DFT results

MgCuP4O12 (C2/c)
functional: r2SCAN+U
formation energy: -2.38 eV per atom

Sr5Mg4Ag (P4/mmm)
functional: r²SCAN
bulk modulus B: 22 GPa

ZnPtIrTi (I-4m2)
functional: r²SCAN
density of states at the Fermi level with spin-orbit coupling: 0.31 per eV per atom
E_coh (SOC): 5.24 eV per atom

TcO2F3 (P-1)
functional: r2SCAN+rVV10
number of 4d electrons per technetium atom in filled states: 4.0
centre of gravity of the occupied Tc 4d states with respect to the top of the valence band: -4.48 eV
number of 2p electrons per oxygen atom in filled states: 4.3
centre of gravity of the occupied O 2p states with respect to the top of the valence band: -1.95 eV
number of 2p electrons per fluorine atom in filled states: 5.5
centre of gravity of the occupied F 2p states with respect to the top of the valence band: -2.19 eV

Ba3Ag2In3 (Cmcm)
functional: r²SCAN
mean Bader atomic volume of barium: 31.2 Å^3
mean Bader atomic volume of silver: 29.9 Å^3
mean Bader atomic volume of indium: 36.1 Å^3

C8H40N4O16P4 (P21/c)
functional: r2SCAN+rVV10
average Bader charge of C: 0.26 e
average Bader charge of H: 0.28 e
average Bader charge of P: 3.87 e
average Bader charge of O: -1.52 e
average Bader charge of N: -1.14 e

HfNb6Cl18 (R-3)
functional: r2SCAN + SOC
VB spin splitting: 0.00 meV
spin-splitting parameter α of the valence band: 0.00 eV Å
energy separation of the spin-split conduction bands: 0.00 meV
conduction band spin splitting parameter αc: 0.00 eV Å

Ir2NbTi3 (Cmmm)
functional: r²SCAN
formation energy: -0.74 eV per atom

Au3MgCa2 (P-3m1)
functional: r²SCAN
reflectance (λ = 450 nm): 67 %
reflectance (λ = 550 nm): 71 %
reflectance (λ = 633 nm): 74 %
reflectance (λ = 650 nm): 75 %

SnInNa (P6_3mc)
functional: HSE
calculated Eg (with SOC): 0.00 eV

Mo2NpK3O10 (P-1)
functional: r2SCAN+U
E above hull: 0.0 meV/atom
calculated density: 4.14 g cm⁻³

CsAcC2O6 (C2/c)
functional: r²SCAN
calculated direct gap Eg^dir: 5.20 eV
calculated Eg (with SOC): 5.20 eV

Pr3Si2O8Cl (C2/c)
functional: r²SCAN
shear modulus G: 51.4 GPa
E: 134 GPa
negative ratio of transverse to axial strain: 0.30
calculated density: 5.28 g cm⁻³
bulk modulus −V(∂P/∂V): 112 GPa
universal elastic anisotropy index: 0.23

ZnCoZr2 (P4/mmm)
functional: r²SCAN
real relative permittivity (n² − k²) at 633 nm: 4.7
imaginary part of the dielectric function at 633 nm: 23

TlI3O9 (R-3)
functional: r2SCAN+rVV10
average volume per atom: 15.2 Å³ per atom

Ge2O3F2 (P-1)
functional: r²SCAN
shortest Ge–O bond length: 1.73 Å
shortest Ge–F bond length: 1.83 Å